{"compound": "SnP2O6", "space_group": "P21/c", "system": "(110) surface, ending in O over O, P, 3 O, PO, SnO, PO and P, from the bulk band edges", "method": "HSE06", "ionization potential [eV]": 8.07}
{"compound": "MgGaMoO4", "space_group": "Imma", "system": "(110) surface plane, terminated by half a plane of Ga, with MgMoO4 beneath, from the bulk band edges", "method": "HSE06", "ionization potential [eV]": 5.26}
{"compound": "KCr5S8", "space_group": "C2/m", "system": "(91-1) surface plane, KCr5S8-terminated, with KCr5S8 beneath, from the bulk band edges", "method": "r2SCAN", "ionization potential [eV]": 5.09}
{"compound": "NbVO5", "space_group": "P4/nmm", "system": "(001) surface, ending in O over Nb and 4 O, from the bulk band edges", "method": "r2SCAN", "ionization potential [eV]": 8.92}
{"compound": "BaMgH4", "space_group": "Cmcm", "system": "(010) surface plane, terminated by 2 H, with Ba beneath, from the bulk band edges", "method": "HSE06", "ionization potential [eV]": 5.28}
{"compound": "TaNbO5", "space_group": "P21/c", "system": "(001) surface, ending in 2 O over Nb, from the bulk band edges", "method": "r2SCAN", "ionization potential [eV]": 8.79}
{"compound": "C3H6KO7P", "space_group": "P212121", "system": "(001) surface plane, H-terminated, with half a plane of H, O (out of CO), H, C (out of CO), half a plane of H and CP beneath, from the bulk band edges", "method": "r2SCAN+rVV10", "ionization potential [eV]": 6.06}
{"compound": "LaCuZnP2", "space_group": "P3m1", "system": "(10-12) surface plane, P-terminated, with Zn beneath, from the bulk band edges", "method": "HSE06", "ionization potential [eV]": 4.33}